We ran r2SCAN on TiAu2 (I4/mmm) (-0.75% biaxial strain in the (110) plane) and found that its DOS within ~0.2 eV of EF is 0.457 states/eV per atom, its ⟨vF⟩ is 3.208 10⁵ m/s, its spin polarization near EF is 45.35 %, its largest on-site spin moment is 0.417 Bohr magnetons, its total energy per atom referenced to zero strain is 2.225 meV per atom and its mean biaxial stress (tension positive) is -2.720 GPa.

We ran SOGGA on tetragonal Cs2La2Bi2S (I4/mmm) and found that its DOS within ~0.2 eV of EF is 0.521 states/eV per atom.

When tetragonal MoCrPt6 (P4/mmm) is calculated with BEEF-vdW, the DOS within ~0.2 eV of EF is 0.873 states/eV per atom, the spin polarization near EF is 48.11 % and the largest on-site spin moment is 3.219 Bohr magnetons.

We ran r2SCAN on tetragonal Co4Ga3Pb (P4/mmm) (same cell size and shape as Co4Ga3Ge) and found that its DOS within ~0.2 eV of EF is 0.410 states/eV per atom, its spin polarization near EF is 17.11 % and its largest on-site spin moment is 0.698 Bohr magnetons.

When orthorhombic Cu2GeSe3 (+2.25% axial strain in the [010] direction) is calculated with BEEF-vdW, the DOS within ~0.2 eV of EF is 0.141 states/eV per atom.

We ran TM on Cu7PtIn (Imm2) and found that its DOS within ~0.2 eV of EF is 0.324 states/eV per atom.

We ran N12 on monoclinic ScZrCoSi2 (C2/m) and found that its DOS within ~0.2 eV of EF is 0.596 states/eV per atom.

When trigonal Na2TiN2 (P-3m1) is calculated with HSE06, the DOS within ~0.2 eV of EF is 0.175 states/eV per atom, the Hill-averaged shear modulus GH is 20.56 GPa, the Young's modulus E in the Hill approximation is 53.11 GPa, the elastic modulus C11 is 195.2 GPa, the elastic modulus C12 is 50.52 GPa and the elastic modulus C13 is 5.24 GPa.

We ran PBEsol on orthorhombic Ce4Pt3Au (Pmm2) and found that its DOS within ~0.2 eV of EF is 3.305 states/eV per atom, its spin polarization near EF is 56.96 % and its largest on-site spin moment is 0.526 Bohr magnetons.

We ran LDA on tetragonal IrPtPd4Au2 (I4/mmm) (remark: doubtful: the average over energy may be far from the value at the Fermi level itself, and can even change the other way) and found that its DOS within ~0.2 eV of EF is 1.331 states/eV per atom.

When tetragonal Sr2RuS4 (I4/mmm) (under 2 GPa pressure) is calculated with WC, the DOS within ~0.2 eV of EF is 0.688 states/eV per atom.

When A15 Nb3Pt is calculated with PBEsol, the DOS within ~0.2 eV of EF is 1.265 states/eV per atom, the Hill-averaged shear modulus GH is 89.37 GPa, the Young's modulus E in the Hill approximation is 236.7 GPa, the elastic modulus C11 is 410.8 GPa, the elastic modulus C12 is 131.8 GPa and the elastic modulus C44 is 65.82 GPa.

When orthorhombic SrMg2Zn6 (Immm) is calculated with r2SCAN+SOC, the DOS within ~0.2 eV of EF is 0.371 states/eV per atom.

We ran rev-vdW-DF2 on monoclinic Hf2TiSe6 (C2/m) (uniaxial [010] strain of +1%, laterally clamped) and found that its DOS within ~0.2 eV of EF is 0.149 states/eV per atom, its total energy per atom referenced to zero strain is 0.657 meV per atom and its uniaxial stress (tension positive) is 1.072 GPa.

When infinite-layer LaNiO2 (under 15 GPa pressure) is calculated with HSEsol, the DOS within ~0.2 eV of EF is 0.081 states/eV per atom, the spin polarization near EF is 72.19 % and the largest on-site spin moment is 0.947 Bohr magnetons.

When tetragonal SrFeSn2Ge (I4mm) is calculated with PBEsol+SOC, the DOS within ~0.2 eV of EF is 0.773 states/eV per atom, the largest on-site spin moment is 1.436 Bohr magnetons and the magnitude of the largest atomic orbital magnetic moment is 0.075 Bohr magnetons.